DFT results

| compound | space group | case | method | remark | result |
|---|---|---|---|---|---|
| aluminum- and cerium-doped Pca2_1 ZrO₂ with the two dopants on 6.25% and 3.12% of the cation sites respectively and 1.56% of the O sites vacant for charge compensation | - | unstressed, a single quasi-random Zr₂₉Al₂CeO₆₃ supercell, uniform P reversal in which polar and spacer layers trade places | HSE06 on r2SCAN+rVV10 geometries | - | theoretical energy gap (at the transition state) 3.53 eV |
| methylated amorphous SiO2 (a model of SiOCH), with 2.8 Si-CH3 and 1.4 OH per nm² | - | reaction O-H* + TiCl4 → O-TiCl3* + HCl, 1.45 nm² cell, gas at 10 Pa | transition-state theory on ωB97M-V//r2SCAN+rVV10 | not checked against measurements; one patch of a glass that a learned potential made; the slab may have a lower form | Ea,des of the gaseous product at 250 °C (Arrhenius) 0.22 eV; 250 °C desorption rate constant of the gaseous product, as log10(k/s⁻¹) 12.2 |
| cubic W | Im3̄m | free-standing [111] nanowire (d = 0.94 nm), 12 atoms/cell | RPBE on rescaled r2SCAN geometries | not checked against measurements | formation energy per atom relative to the parent bulk crystal at 0 K 1.442 eV per atom; excess energy normalized by the nominal surface area at 0 K 3.35 J/m^2 |
| Ge-doped antipolar orthorhombic Pbca ZrO₂ with 6.25% of the cation sites occupied by Ge | - | epitaxially strained to the (001) plane of the polar phase at -2% biaxial strain, in its own lowest-energy orientation, single Zr₃₀Ge₂O₆₄ SQS | DFT-LDA | not checked against measurements | relative energy (polar Pca2_1 film = 0) -11.0 meV per formula unit |
| amorphous indium-zinc oxide (1:3 In:Zn) | - | O atom (neighbours Zn at 2.04 Å (which has 4 O), Zn at 2.04 Å (5 O), In at 2.14 Å (6 O), In at 2.16 Å (6 O)), undefected host, quenched structure no. 3, broadening width 1 eV, energies corrected to reproduce the experimental peak in ZnO | r2SCAN with a full core hole | such values missed their lab check; a learned potential made the glass | photon energy at which the O K-edge absorption cross section first reaches 0.25 Mb 531.97 eV; E_centroid (O K-edge XAS, 528–548 eV) 538.35 eV; X-ray energy at which the O K-edge absorption has its only peak 536.5 eV |
| amorphous SiO₂ (OH/Si = 1/6, modeled as Si₃₆O₇₅H₆) | - | reaction Si-O + H2 → Si-H + H-O of one molecule with one Si-O bond, for cleavage of one 1.63 Å bond selected for a low transition-state energy, where the attacked Si has 4 O neighbors and the departing O has 2 Si neighbors, with an Si–O–Si angle of 138° | PBE0-D3(BJ) on r2SCAN+rVV10 geometries | barely checked against measurements; the glass is a bond-switching model; probably about 0.2 eV too low, to judge by coupled cluster on molecules | energy of the activated complex relative to the free gas and the bare glass 1.99 eV; energy barrier relative to the most stable pre-reaction complex at the bond 2.12 eV |
| supported Mo_3 cluster on 1L PtSe₂ (1T polytype) | - | most stable structure located, not reacted with the substrate | r2SCAN+rVV10 | this method missed its lab check; rests on an intact structure that is metastable against reacting with the surface; a lower structure may have been missed; the flat form isn't level | −E_form per atom of the adsorbed cluster, relative to isolated adatoms (positive = stable) 1.25 eV; energy cost of splitting off one atom as an isolated adatom 2.32 eV; energy per metal atom referenced to the bulk phase of the metal 3.11 eV; average energy per atom needed to remove all atoms of the cluster from the surface to vacuum as free atoms 2.88 eV |
| β-ZrF₄ (100) surface | - | reaction ZrH3* + F* → Zr vacancy + ZrH3F(g) at a top Zr atom (originally bonded to 6 F), surface unit cell of 1.54 nm² | rev-vdW-DF2//r2SCAN+rVV10 | not checked against measurements | energy change on desorption of the etch product 3.09 eV |
| 4-layer stack of H-MoTe2 in AbA BcB CbC BaB stacking | - | stacking sequence read from the bottom up, capital letters denote anions | rev-vdW-DF2 | not checked against measurements | V_2 − V_1 (mean electrostatic potential at each layer's atoms, layers numbered from the bottom) -45.4 mV; V_3 − V_2 (mean electrostatic potential at each layer's atoms, layers numbered from the bottom) -3.7 mV; V_4 − V_3 (mean electrostatic potential at each layer's atoms, layers numbered from the bottom) -64.1 mV |
| thermal ALD of CuAl2 on Al-terminated θ-CuAl2(001) from [Cu(iPr-amd)]2, then AlH(CH3)2 | - | doses: 10 Pa for 2 s then 100 Pa for 10 s, with 5 s purges, iPr-amd: N,N'-diisopropylacetamidinate | a mean-field microkinetic model on rev-vdW-DF2 (worse than guessing on published processes) | this model missed its lab check; the precursor already loosens a ligand as it lands; the model has no sink for the precursor's carbon, so any that stays limits growth; saturation is unsure, as dense layers rebuild the surface; the cycles deposit an excess of the co-reactant's metal, with solid AlN favoured; the co-reactant alone keeps depositing its own metal | net GPC (Al, 100 °C) 350 atoms/nm²; net GPC (Cu, 100 °C) 0.00 atoms/nm²; net GPC (Al, 300 °C) 2.5e+06 atoms/nm²; net GPC (Cu, 300 °C) 0.00 atoms/nm² |
| perovskite phase of LaScO₃ | - | (001)-oriented film under +3% biaxial strain, space group P21/m, pseudocubic axes with a ≤ b, single domain, 0 K, constant strain | r2SCAN+rVV10 with PBEsol's Born charges and ε∞ | not checked against measurements | isotropic average of the static dielectric tensor 36.7; out-of-plane static dielectric constant 28.1; static εr (E ∥ a) 40.9; static dielectric constant along b 41.2; total (ionic + electronic) dielectric constant in the c direction 28.1 |
| clean amorphous InGaZnO₄ surface | - | surface In atom (bonded to 4 O, and to F of the adsorbate; 4.1 Å below the adsorbate-free surface's top heavy atom) beside reacted HF (split into F (on In and Zn) and H (on O)), at a coverage of 0.86/nm² | HSE06 ΔSCF on r2SCAN+rVV10 geometries | its lab check passed, but had no case like this; one small patch, and a learned potential made the glass; other products may be lower | In 3d5/2 binding energy shift relative to the substrate peak 0.41 eV |
| β-Ga₂O₃ | C2/m | Fe_{Ga} defect, octahedral Ga site, charge +2, 3 unpaired electrons, no free-carrier scattering, 1e20 defects/cm³ | PBEsol (partly with r2SCAN force constants) + T-matrix and Boltzmann transport | the same calculation in r2SCAN missed its lab check on dopants that give free carriers; the defect's scattering is probably a little low; leaves out scattering by the defect's spin or reorientation; the change in the bonds probably reaches beyond the atoms calculated; the longest shear waves are probably too slow; sensitive to a small gap between the defect's levels | average phonon-defect scattering rate at 1 THz due to force-constant changes only 0.66 ns⁻¹ |
| amorphous HfO2 with 6.7 OH per nm² | - | reaction O-[C6H11]* + MoCl5 → O-MoCl4* + [C6H11]Cl at a full inhibitor layer of 3-hexyne (bound by hexyne + H* → C6H11*; 2.5 per nm²), less one molecule per cell,, 1.19 nm² cell | rev-vdW-DF2//r2SCAN+rVV10 | not checked against measurements; one patch of a glass that a learned potential made | apparent activation energy relative to the separated reactants 0.34 eV; transition-state energy relative to the adsorbed state 1.46 eV; E(adsorbed products) − E(separated reactants) -1.23 eV; overall energy change of reaction from isolated reactants to isolated products -0.92 eV |
| the gas-phase reaction SnHCl3 → SnHCl2 + Cl | - | - | CCSD(T)//PBE0-D3(BJ) | - | bond dissociation enthalpy, ΔH_298 363.0 kJ/mol |
| gaseous Sn(O2CH)2 | - | name: bis(formato)tin | ωB97X-D3(BJ) | - | Hirshfeld charge of the tin atom 0.55 e; Hirshfeld charge on each formato ligand -0.28 e |
| free-standing GeO₂(101) thin film (rutile, P42/mnm, 5 cation layers) | - | nothing adsorbed on either face | r2SCAN+rVV10 | not checked against measurements; the k-mesh can miss a band edge | EA (bulk band edge, mean of both faces) 5.33 eV |
| anatase O₂Ti | - | Ag_{Ti} defect | DFT (r2SCAN) | the spin is unsure | number of unpaired electrons (q = +1) 0.0; number of unpaired electrons (q = 0) 1; number of unpaired electrons (q = -1) 2; number of unpaired electrons (q = -2) 1; number of unpaired electrons (q = -3) 0.0; on-site magnetic moment of Ag in the 0 charge state, integrated over the PAW sphere 0.34 μB |
| (3 NH₂ + NH₃)/AlN(0001) with one adsorbate atop every surface Al | - | band of the less bonded N-H stretch of hydrogen-bonded NH2 bonded to Al (3 modes per cell), 1.0 nm² supercell | DFT (PBEsol) | the slab has an unscreened polarization field | average length of the stretching bonds 1.026 Å |
| amorphous 1:3:2 indium-gallium-zinc oxide | - | Zn atom (bonded to 5 O; to 4 O without the defect; 2.76 Å from the defect) at interstitial H (charge -1; as a hydroxyl; nearest metals Zn at 2.4 Å, Zn at 2.5 Å, Ga at 2.5 Å, Zn at 2.8 Å and In at 3.1 Å) | DFT (r2SCAN) | not checked against measurements; a learned potential made the glass; metals trap two of the electrons, and in HSE06 such forms are almost never as stable as charge +1; includes a lasting rearrangement of the glass; without the cell's charged background, about 0.2 eV higher per unit of positive charge; with the core hole its sign may differ | initial-state zinc 1s core-electron binding energy minus its mean value in the film without defects -0.25 eV; Zn 1s BE shift (initial state only, same atom, defective minus pristine) -0.42 eV |
| polar orthorhombic (Pca21) ZrO2 with Ba on 3.12% of the cation sites and compensating vacancies on 1.56% of the O sites | - | (111) film at +1% biaxial strain, one quasi-random Zr31BaO63 cell | r2SCAN+rVV10 | - | mean Bader net atomic charge on barium 1.53 e; mean Bader net atomic charge on zirconium 2.68 e; mean Bader net atomic charge on oxygen -1.35 e |
| S-substituted InP (F-43m, P-site dopant fraction 6.25%, dopant concentration 1.2×10²¹ cm⁻³) | - | periodically arranged neutral dopants, cell fixed to the undoped r2SCAN+rVV10 one | DFT (r2SCAN) | not checked against measurements | Δ(EF − E_CBM) on switching on spin-orbit coupling for the pristine host in the rigid-band approximation (RBA) at the same n-type carrier density -0.002 eV |
| the gas-phase dissociative ionization e⁻ + SbH2 → SbH⁺ + H + 2 e⁻ | - | - | CCSD(T)//ωB97X-D3(BJ) | not checked against measurements | 0 K thermochemical threshold energy 11.20 eV |
| Zr adatom on Al-terminated D023 Al3Zr(110) | - | ideal bulk truncation, energetically most favorable termination | DFT (r2SCAN) | not checked against measurements; its lowest form is Zr on Al's site plus Al adatom; uses lower magnetic states in which it wasn't relaxed | Vineyard frequency prefactor, hop along [1̄10] 5.4 THz; absolute value of the imaginary vibrational frequency at the transition state, along [1̄10] 1.5 THz |
| Mo(NH₂)Br* + H* → Mo(NH₂)* + HBr* on the Mo/N-terminated β-Mo₂N(001) surface | - | - | RPBE//rev-vdW-DF2 | the program warned about an electronic state; the saddle is only one stage's, and another may be higher; DFT didn't follow the whole path; the top lies below the separated reactants or products | activation energy relative to the separately adsorbed reactants 2.53 eV |
| Au | Fm-3m | V on Au's site at the top of the slip by 1/6[11-2] on (111) | DFT (r2SCAN) | not checked against measurements | ΔE_seg (site adjacent to the fault plane, nearest position, negative = segregation favored) 0.105 eV; segregation energy at the lowest-energy site near the fault (negative = bound) 0.005 eV; Δγ per 1% of sites (dilute random solution estimate) 4.3 mJ/m² |
| gas-phase dissociation SnMe2(OH)2⁺ → SnMe2(OH) + OH⁺ | - | - | ωB97M-V//ωB97X-D3(BJ) | not checked against measurements | dissociation energy D_0 7.46 eV |
| loss of I⁻ from SiF₂ClI on gas-phase electron attachment to leave neutral SiF₂Cl | - | - | B2GP-PLYP-D3(BJ)//ωB97X-D3(BJ) | not checked against measurements | 0 K thermochemical threshold energy 0.35 eV |
| the fcc Cu(111) / about 10 Å of melt-quenched Ta2N / fcc Cu(111) junction | - | the lowest in energy of 3 small samples, listed from the bottom up, close-packed rows parallel, the two leads twinned | RPBE | the same calculation in r2SCAN missed its lab check; a learned potential made the glass | unrelaxed work of separation at the weakest rigid cut 2.07 J/m^2; work of separation after relaxation at the weakest rigid cleavage plane 1.95 J/m^2; rigid work of separation between the lower Cu and the Ta₂N 2.99 J/m^2; rigid work of separation between the Ta₂N and the upper Cu 2.78 J/m^2 |
| Si(OEt)4 adsorbed on Ir(111), with a quarter layer of O in fcc hollows (2×2) | - | molecularly adsorbed at 0.98 per nm² | rev-vdW-DF2 | not checked against measurements; at best metastable, as a reacted form is lower in r2SCAN+rVV10 | adsorption energy, negative when adsorption is favourable -1.20 eV |
| Nb | Im-3m | Re migration by the vacancy mechanism, path: the lowest for long-range travel, on Nb's site, paired with a vacancy of Nb | DFT (r2SCAN) | - | migration energy barrier 1.91 eV |
| gas-phase reaction BH2(OMe) → BH + MeOH | - | - | CCSD(T)//PBE0-D3(BJ) | not checked against measurements | enthalpy of reaction at 298 K 481.2 kJ/mol |